Simulation summary

crystal, space group, functional, computed band gap [eV]
FeGaB2O6, "R-3, No. 148", HSE, 3.70